DFT results

* amorphous Al2O3 with 7.2 OH per nm², reaction Mo(cht)(CO)3 → Mo(cht)(CO)2* + CO (Mo(cht)(CO)3 = tricarbonyl(cycloheptatriene)molybdenum) at a full inhibitor layer of (dimethylamino)trimethylsilane (bound by SiMe3(NMe2) + H* → SiC3H9* + C2H7N; 2.7 per nm²), 1.11 nm² cell: r2SCAN+rVV10 (remark: a spectator ligand has slipped on or left its metal; one patch of a glass that a learned potential made; the slab has a lower form) Bader partial charge on the reacting O atom in the transition-state structure -1.46 e, Bader partial charge on the reacting Mo atom in the transition-state structure 1.42 e, Bader partial charge on the reacting C atom in the transition-state structure 1.16 e
* amorphous HfO2 with 6.7 OH per nm², reaction O-H* + Hf(NEtMe)4 → O-Hf(NEtMe)3* + HNEtMe (Hf(NEtMe)4 = tetrakis(ethylmethylamido)hafnium) at a full inhibitor layer of aniline (bound by aniline + OH* → C6H6N* + H2O; 4.2 per nm²), 1.19 nm² cell: r2SCAN+rVV10 (remark: a surface atom is drawn up, over an unknown barrier; an unconfirmed saddle; one patch of a glass that a learned potential made) Bader partial charge on the reacting O atom in the transition-state structure -1.29 e, Bader partial charge on the reacting H atom in the transition-state structure 0.56 e, Bader partial charge on the reacting Hf atom in the transition-state structure 2.47 e, Bader partial charge on the reacting N atom in the transition-state structure -1.25 e
* methylated amorphous SiO2 (a model of SiOCH), with 2.8 Si-CH3 and 1.4 OH per nm², reaction O-H* + SiH3Cl → O-SiH2Cl* + H2, 1.45 nm² cell: r2SCAN+rVV10 (remark: one patch of a glass that a learned potential made; the slab may have a lower form) Bader partial charge on the reacting O atom in the transition-state structure -1.56 e, Bader partial charge on the reacting Si atom in the transition-state structure 2.92 e
* Cu2O(100) surface bearing 5.6 bridging OH groups per nm², representing the native oxide of copper, reaction O-H* + Hf(NMe2)4 → O-Hf(NMe2)3* + HNMe2 (Hf(NMe2)4 = tetrakis(dimethylamido)hafnium) at a full inhibitor layer of ethanol (bound by EtOH + OH* → C2H5O* + H2O; 5.6 per nm²), less one molecule per cell,, surface cell area 1.43 nm²: r2SCAN+rVV10 Bader partial charge on the reacting O atom in the transition-state structure -1.19 e, Bader partial charge on the reacting H atom in the transition-state structure 0.51 e, Bader partial charge on the reacting Hf atom in the transition-state structure 2.40 e, Bader partial charge on the reacting N atom in the transition-state structure -1.26 e
* a-MoO3 with 4.1 OH/nm² (Mo native oxide model), reaction [C2H3O2]* + Ru(tmm)(CO)3 → [C2H3O2]Ru(tmm)(CO)2* + CO (Ru(tmm)(CO)3 = tricarbonyl(trimethylenemethane)ruthenium) at a full inhibitor layer of acetic acid (bound by AcOH + OH* → C2H3O2* + H2O; 4.1 per nm²), less one molecule per cell,, surface cell area 1.46 nm²: r2SCAN+rVV10 (remark: an unconfirmed saddle; one patch of a glass that a learned potential made; the reference layer relaxed to a lower form) Bader partial charge on the reacting O atom in the transition-state structure -1.18 e, Bader partial charge on the reacting Ru atom in the transition-state structure 0.88 e, Bader partial charge on the reacting C atom in the transition-state structure 1.16 e
* amorphous TiO2 film surface with an areal OH density of 4.1/nm², reaction [C2H3O2]* + TiCl4 → Cl* + [C2H3O2]TiCl3* at a full inhibitor layer of acetic acid (bound by AcOH + OH* → C2H3O2* + H2O; 4.1 per nm²), less one molecule per cell,, surface cell area 1.46 nm²: r2SCAN+rVV10 (remark: one patch of a glass that a learned potential made) Bader partial charge on the reacting O atom in the transition-state structure -1.26 e, Bader partial charge on the reacting Cl atom in the transition-state structure -0.61 e
* bare Pt(111), reaction [C2H4O]H* + MoO2Cl2 → [C2H4O]MoO2Cl* + HCl at a full inhibitor layer of ethanol (bound by EtOH → C2H5O* + ½ H2; 4.2 per nm²), less one molecule per cell,, 1.67 nm² cell: r2SCAN+rVV10 (remark: an unconfirmed saddle) Bader partial charge on the reacting O atom in the transition-state structure -1.12 e, Bader partial charge on the reacting H atom in the transition-state structure 0.50 e, Bader partial charge on the reacting Mo atom in the transition-state structure 2.58 e, Bader partial charge on the reacting Cl atom in the transition-state structure -0.56 e
* hydroxylated monoclinic ZrO2(-111) facet bearing 4.5 bridging OH groups per square nanometer, reaction [C4H9O]* + Ru(tmm)(CO)3 → [C4H9O]Ru(tmm)(CO)2* + CO (Ru(tmm)(CO)3 = tricarbonyl(trimethylenemethane)ruthenium) at a full inhibitor layer of butanal (bound by butanal + H* → C4H9O*; 3.0 per nm²), less one molecule per cell,, surface cell area 1.33 nm²: r2SCAN+rVV10 (remark: an unconfirmed saddle) Bader partial charge on the reacting O atom in the transition-state structure -1.15 e, Bader partial charge on the reacting Ru atom in the transition-state structure 0.90 e, Bader partial charge on the reacting C atom in the transition-state structure 1.15 e
* amorphous Si2N2O surface terminated with 1.7 NH2, 3.4 OH and 3.4 NH groups per nm², reaction O-[C3H9Si]* + HfCl4 → O-HfCl3* + [C3H9Si]Cl at a full inhibitor layer of (dimethylamino)trimethylsilane (bound by SiMe3(NMe2) + H* → SiC3H9* + C2H7N; 2.5 per nm²), surface cell area 1.18 nm²: r2SCAN+rVV10 (remark: one patch of a glass that a learned potential made; the slab has a lower form) Bader partial charge on the reacting O atom in the transition-state structure -1.54 e, Bader partial charge on the reacting Si atom in the transition-state structure 2.89 e, Bader partial charge on the reacting Hf atom in the transition-state structure 2.51 e, Bader partial charge on the reacting Cl atom in the transition-state structure -0.70 e
* amorphous Ta2O5 film surface with an areal OH density of 4.7/nm², reaction O-H* + MoO2Cl2 → O-MoO2Cl* + HCl at a full inhibitor layer of aniline (bound by aniline + OH* → C6H6N* + H2O; 3.9 per nm²), less one molecule per cell,, surface cell area 1.27 nm²: r2SCAN+rVV10 (remark: one patch of a glass that a learned potential made; the slab has a lower form) Bader partial charge on the reacting O atom in the transition-state structure -1.20 e, Bader partial charge on the reacting H atom in the transition-state structure 0.48 e, Bader partial charge on the reacting Mo atom in the transition-state structure 2.55 e, Bader partial charge on the reacting Cl atom in the transition-state structure -0.50 e
* bare Cu(111), reaction [C5H7O2]* + Ru(dmbd)(CO)3 → [C5H7O2]Ru(dmbd)(CO)2* + CO (Ru(dmbd)(CO)3 = tricarbonyl(2,3-dimethylbutadiene)ruthenium) at a full inhibitor layer of acetylacetone (enol) (bound by Hacac → C5H7O2* + ½ H2; 2.7 per nm²), 1.48 nm² cell: r2SCAN+rVV10 Bader partial charge on the reacting O atom in the transition-state structure -1.21 e, Bader partial charge on the reacting Ru atom in the transition-state structure 0.88 e, Bader partial charge on the reacting C atom in the transition-state structure 1.14 e
* a-WO3 surface (4.1 OH nm⁻²) representing the native oxide of tungsten, reaction O-H* + Ru(tmm)(CO)3 → O-Ru(CO)3(tmm·H)* (Ru(tmm)(CO)3 = tricarbonyl(trimethylenemethane)ruthenium) at a full inhibitor layer of butylphosphonic acid (bound by BuPO3H2 + OH* → PC4H10O3* + H2O; 1.4 per nm²), surface cell area 1.46 nm²: r2SCAN+rVV10 (remark: one patch of a glass that a learned potential made) Bader partial charge on the reacting O atom in the transition-state structure -0.97 e, Bader partial charge on the reacting H atom in the transition-state structure 0.34 e, Bader partial charge on the reacting Ru atom in the transition-state structure 0.95 e, Bader partial charge on the reacting C atom in the transition-state structure -0.25 e
* β-Si3N4(0001) with 6.0 × 10¹⁴ cm⁻² OH and 6.0 × 10¹⁴ cm⁻² NH, reaction Ru(chd)(CO)3 → Ru(chd)(CO)2* + CO (Ru(chd)(CO)3 = tricarbonyl(1,3-cyclohexadiene)ruthenium), surface cell area 1.50 nm²: r2SCAN+rVV10 (remark: the slab has a lower form) Bader partial charge on the reacting O atom in the transition-state structure -1.48 e, Bader partial charge on the reacting Ru atom in the transition-state structure 0.82 e, Bader partial charge on the reacting C atom in the transition-state structure 1.12 e
* clean Mo(110) surface, reaction MoO2Cl2 → MoOCl2* + O* at a full inhibitor layer of butanoic acid (bound by nPrCOOH → C4H7O* + O* + ½ H2; 3.9 per nm²), surface cell area 1.54 nm²: r2SCAN+rVV10 (remark: the inhibitors move aside, over an unknown barrier) Bader partial charge on the reacting O atom in the transition-state structure -1.12 e
* (0001)-oriented AlN whose top Al sites are 75% OH-covered and otherwise H2O-covered, etch step *Al + *OH + HF(g) → *Al-F + H2O(g) (HF turning OH into H2O), 1.00 nm² supercell: r2SCAN+rVV10 (remark: the polar slab has an unscreened field; the surface is metastable, as it has a lower form) net Bader charge on the reacting O atom at the saddle point -1.43 e, net Bader charge on the reacting F atom at the saddle point -0.80 e, net Bader charge on the reacting H atom at the saddle point 0.70 e